Crystal & Space group & System & Theory & Remark & Computed band gap [eV] & experiment \\
\hline
YFeO₃ & No. 221 & - & PBE+U & - & 0.16 & YFeO3 (Pnma): band gap 2.58 eV \\
hexagonal Ge2Sb2Te5 & P-3m1 & at 4.5 GPa & PBE0 & doubtful: the run may have ended in a false, metastable or unconverged electronic or spin state & 0.64 & Ge2Sb2Te5 (hexagonal, P-3m1) at ambient pressure: optical gap 0.5 eV \\